{"formula": "amorphous SiO2 with 4.1 OH per nm²", "case": "etch step (*O)2SiF(OH) + HCl(g) → (*O)2SiClF + H2O(g) (HCl replacing OH), at a site where one Si atom starts bonded to F at 1.59, O at 1.59, O at 1.61, O at 1.63 Å, 1.45 nm² cell", "xc": "transition-state theory on rev-vdW-DF2//r2SCAN+rVV10", "remark": "r2SCAN+rVV10 missed its lab check on barriers; one patch of a glass that a learned potential made; one site of one small amorphous model; the reference surface relaxed to a lower form; the surface is metastable, as it has a lower form", "log10 of the reaction rate per free site (s⁻¹) from the gas at 1 Torr and 25 °C": -6.4, "log10 of the reaction rate per free site (s⁻¹) from the gas at 1 Torr and 250 °C": -2.8, "log10 of the reaction rate per free site (s⁻¹) from the gas at 1 Torr and 600 °C": -0.9, "log10 of the first-order rate constant in s⁻¹ for reaction of the adsorbed reactant at 25 °C": -1.4, "log10 of the first-order rate constant in s⁻¹ for reaction of the adsorbed reactant at 250 °C": 4.1, "log10 of the first-order rate constant in s⁻¹ for reaction of the adsorbed reactant at 600 °C": 6.9}
{"formula": "cluster of 5 Ti atoms on the bare GaN(101̄0) surface", "case": "not reacted with the substrate", "xc": "rev-vdW-DF2", "remark": "the same calculation in r2SCAN+rVV10 missed its lab check; rests on an intact structure that is metastable against reacting with the surface; the flat form isn't level", "energy of the heaped or upright form less the flat-lying form [eV]": 0.27}
{"formula": "copper", "sg": "Fm3̄m", "case": "N adatom on the (111) surface, unreconstructed (557) slab with close-packed, square-faceted steps and 12.4 Å terraces, 1 N per 7.6 Å of step length, occupying a 3-fold hcp hollow just below the step with 2 terrace and 1 step-foot Cu neighbors", "xc": "PBEsol", "remark": "not checked against measurements; on a coarse k-mesh; may be a saddle", "site energy referenced to the most favourable position at the step [eV]": 0.77}
{"formula": "GaCl₃(NH₃)⁺ → NH₃⁺ + GaCl₃ (gas phase)", "xc": "ωB97M-V//ωB97X-D3(BJ)", "remark": "not checked against measurements", "E_diss at 0 K [eV]": 1.16}
{"formula": "pristine β-Si₃N₄(0001)", "case": "etch step *NH2 + *NH → *N + NH3(g) (NH3 forming from NH2 and a neighbouring NH; once the site has reacted with 3 HF), 1.50 nm² supercell", "xc": "r2SCAN+rVV10", "remark": "the initial surface may have a lower form; the surface is metastable, as it has a lower form", "zero-point correction to the activation barrier [eV]": -0.15, "ZPE correction to the reaction energy with products fully separated [eV]": -0.17}
{"formula": "the Ir adatom on fcc Ir(111)", "case": "in a larger cell of 150 sites, ideal cut", "xc": "RPBE", "remark": "the same calculation in r2SCAN missed its lab check", "hopping barrier [eV]": 0.37}
{"formula": "electron attachment to an isolated SiCl(SH) molecule with dissociation into neutral SiCl and the SH⁻ anion", "xc": "PBE0-D3(BJ)//ωB97X-D3(BJ)", "remark": "not checked against measurements", "thermochemical threshold at 0 K [eV]": 1.44}
{"formula": "O-covered RhAl(110) surface with Al/Rh termination (atomic O adlayer)", "case": "supercell area of 1.01 nm²", "xc": "rev-vdW-DF2", "Φ at 1.0 adsorbates per nm² [eV]": 5.09, "average net Bader charge on each adsorbate at 1.0 nm^-2 [e]": -1.49, "Φ at 4.0 adsorbates per nm² [eV]": 5.43, "average net Bader charge on each adsorbate at 4.0 nm^-2 [e]": -1.50, "Φ at 5.9 adsorbates per nm² [eV]": 5.78, "average net Bader charge on each adsorbate at 5.9 nm^-2 [e]": -1.47}
{"formula": "amorphous In-Ga mixed oxide with a molar In-to-Ga ratio of 2:1", "case": "In atom (neighbours O at 2.06, 2.10, 2.12 and 2.15 Å; H at 1.88 Å; nearest metal Ga at 3.18 Å; 1.88 Å from the defect) at interstitial H (charge -1; as H on metal; nearest metals In at 1.9 Å, In at 1.9 Å, In at 2.8 Å, In at 3.0 Å and In at 3.3 Å)", "xc": "LAK ΔSCF on r2SCAN geometries", "remark": "not checked against measurements; a learned potential made the glass; usually not the lowest form at this charge; includes a lasting rearrangement of the glass; without the cell's charged background, about 0.2 eV higher per unit of positive charge", "In 3d XPS binding energy shift vs. the mean over In atoms in the defect-free film [eV]": -0.20}
{"formula": "rhodium silicide", "sg": "P2₁3", "xc": "r2SCAN", "remark": "not checked against measurements", "bulk ballistic conductance per unit area along [110] at 300 K [×10¹⁵ S/m²]": 0.0981}
{"formula": "GeAsSe", "sg": "Pnna", "case": "B atom occupying a Se lattice site (B_Se)", "xc": "r2SCAN+rVV10", "m_loc(B), q = -2, PAW-sphere projection [μB]": 0.29}
{"formula": "an isolated pair of neutral Sr and Re atoms", "case": "lowest electronic state found, head-on collision, by centre-of-mass energy", "xc": "scalar-relativistic r2SCAN", "remark": "not checked against measurements; lacks spin-orbit coupling, which matters here", "minimum interatomic separation R_min in a collision at 1 eV [Å]": 2.057, "minimum interatomic separation R_min in a collision at 3 eV [Å]": 1.903, "minimum interatomic separation R_min in a collision at 10 eV [Å]": 1.675, "minimum interatomic separation R_min in a collision at 30 eV [Å]": 1.444, "minimum interatomic separation R_min in a collision at 100 eV [Å]": 1.179}
{"formula": "amorphous In-Ga-Zn oxide (In:Ga:Zn = 4:2:3)", "case": "O atom (bonded to 4 In; 3.35 Å from the defect) at an O vacancy (charge +2; the missing O was bonded to 2 In, 1 Ga and 1 Zn; nearest metals Zn at 2.0 Å, In at 2.3 Å, In at 2.4 Å, Ga at 2.5 Å and Ga at 2.7 Å)", "xc": "r2SCAN", "remark": "not checked against measurements; a learned potential made the glass; without the cell's charged background, about 0.2 eV higher per unit of positive charge; with the core hole its sign may differ", "initial-state contribution to the O 1s binding energy shift from the average over O atoms in the defect-free film [eV]": 0.29, "initial-state contribution to the O 1s binding energy shift, referenced to the same atom with no defect present [eV]": 0.15}
{"formula": "Ag on Ta's site in amorphous Ta4N", "case": "mean over sites", "xc": "r2SCAN", "remark": "not checked against measurements; a learned potential made the glass; only 2 sites gave a value; sites were chosen for an easy hop of the host's atom", "energy barrier for hopping into an adjacent Ta vacancy [eV]": 0.89, "ΔQ relative to Ta self-diffusion (ΔE_m − E_b, vacancy mechanism, E_b > 0 for attraction) [eV]": -0.27}
{"formula": "step in which adsorbed MoCl₄ and adsorbed B react to give adsorbed MoCl₃ and adsorbed BCl on Mo(321)", "xc": "rev-vdW-DF2", "remark": "a lower path, on which other bonds change too, may exist; a reactant or product has no intact minimum", "r(Mo···Cl) of the scissile bond in the transition structure [Å]": 3.39, "TS Cl···B distance (bond formation) [Å]": 1.89, "ν_imag of the transition state (magnitude, slab frozen) [cm⁻¹]": 36, "net QTAIM charge on the adsorbate in the transition state [e]": -1.95, "zero-point energy contribution to the forward activation barrier [eV]": 0.00}
{"formula": "β-gallium(III) oxide", "sg": "C2/m", "case": "Rh atom occupying a Ga lattice site (Rh_Ga), lowest-energy configuration for each charge state", "xc": "DD-r2SCAN", "remark": "the supercell may bias an open shell's anisotropy; not checked against measurements", "rate of change of the formation energy with equibiaxial tensile strain in (001), charge +1, Fermi level at the top of the valence band [meV/%]": -15, "dE^f/dε under [100] uniaxial tension, charge state +1, E_F = E_V [meV/%]": 10}
{"formula": "InGaZnO₄ (amorphous)", "case": "O atom (neighbours Ga at 1.80 Å (which has 4 O), Zn at 1.86 Å (4 O), Zn at 1.94 Å (4 O); 2.52 Å from the defect) at an O vacancy (charge +2; the missing O was bonded to 1 In, 1 Ga and 1 Zn; nearest metals In at 1.7 Å, Zn at 2.1 Å, Zn at 3.0 Å, Ga at 3.1 Å and Ga at 3.4 Å)", "xc": "HSE06 on r2SCAN geometries", "remark": "such values missed their lab check; a learned potential made the glass; includes a lasting rearrangement of the glass", "¹⁷O quadrupole coupling C_Q (eQV_zz/h) [MHz]": 5.00, "EFG asymmetry parameter η": 0.17}
{"formula": "4H-silicon carbide", "sg": "P6₃mc", "case": "S atom occupying a C lattice site (S_C), lowest-energy configuration for each charge state", "xc": "HSE06", "remark": "not checked against measurements", "Fermi level above E_V at which the stable charge state changes between +2 and +1, for a hydrostatic volume change of -1.5% [eV]": 2.523, "Fermi level above E_V at which the stable charge state changes between +2 and +1, for a hydrostatic volume change of +1.5% [eV]": 2.497, "ε(+2/+1) − E_VBM at -2% biaxial (001) strain [eV]": 2.458, "ε(+2/+1) − E_VBM at +2% biaxial (001) strain [eV]": 2.352, "(+2/+1) charge transition level above the VBM at -1% strain under uniaxial stress along [100], most favorable defect orientation [eV]": 2.440, "(+2/+1) charge transition level above the VBM at +1% strain under uniaxial stress along [100], most favorable defect orientation [eV]": 2.454}
{"formula": "Sn substituting for Si at the (110) twin boundary in MnP-type NiSi", "case": "2.94 solute atoms per nm²", "xc": "r2SCAN + Landauer transport", "remark": "this method missed its lab check on pure metals' clean boundaries; may not be converged", "ΔRA relative to the clean boundary [fΩ m²]": 0.26, "ASR (area-specific resistance) [fΩ m²]": 1.44, "average electron reflection coefficient [%]": 46.5, "Landauer–Büttiker conductance per unit area [×10¹⁵ S/m²]": 0.3238}
{"formula": "the aqueous cleavage of the Si-Ge bond of SiH2(GeH3)-GeH3 (a cluster model of SiGe) by F⁻", "case": "3 further explicit waters, etchant at 1 mol/L, associative path", "xc": "r2SCAN-D4/SMD//B3LYP-D4", "remark": "this method missed its lab check; ωB97M-V's barriers for Ge and SiGe are far above those from measured etch rates", "Gibbs free energy barrier at 25 °C (largest rise from the reactants or any preceding minimum) [kJ/mol]": 78.8, "decadic logarithm of the Eyring–Polanyi rate per bond in s⁻¹ at 25 °C with etchant at 1 mol dm⁻³": -1.0}
{"formula": "clean Si(001)-(2×1) surface with one Sb substituted just below the reaction site", "case": "reaction AsH3(g) → AsH2* + H* (dissociative adsorption) at the two atoms of one dimer (bare Si and bare Si), 2.36 nm² supercell", "xc": "transition-state theory on RPBE//r2SCAN+rVV10", "remark": "r2SCAN+rVV10 missed its lab check on barriers; its electronic state is in doubt", "log₁₀ of the first-order rate constant for reaction from the adsorbed state, in s⁻¹, at 800 °C": 10.2, "log₁₀ of the first-order rate constant for reaction from the adsorbed state, in s⁻¹, at 1000 °C": 10.6}
{"formula": "HfCl4 adsorbed on a free monolayer of WS2", "case": "coverage 0.72 per nm², intact", "xc": "RPA+rSE@PBEsol//r2SCAN+rVV10", "remark": "not checked against measurements", "binding energy to the surface (negative if bound) [eV]": -0.45}
{"formula": "Ru(0001), with a full layer of H in fcc hollows", "case": "Si atom (in C7H20NSi, which has no bond to the surface; bonded to 3 C and N) of reacted SiMe3(NEt2) (turned into C7H20NSi (with H from the slab, with no bond to the surface)), coverage 0.99 per nm²", "xc": "RPBE ΔSCF on r2SCAN+rVV10 geometries", "remark": "its lab check passed, but had no case like this; other products may be lower; the hole is probably overscreened in this small cell; a charge-transfer final state, so the main line may lie higher", "Si 2p3/2 binding energy (referenced to the Fermi level, calibrated to one measured line) [eV]": 102.57}
{"formula": "polar orthorhombic (Pca21) ZrO2 with Sc on 6.25% of the cation sites and compensating vacancies on 1.56% of the O sites", "case": "(111) film at -2% biaxial strain, one quasi-random Zr30Sc2O63 cell, uniform polarization reversal with oxygen crossing the cation planes, through Pbcm", "xc": "r2SCAN", "remark": "not checked against measurements", "barrier height for polarization switching [meV per formula unit]": 131.7, "energy difference between the reversed and initial states at fixed dopant positions [meV per formula unit]": 6.2, "P_s along c (ΔP/2) [μC cm⁻²]": 66.6}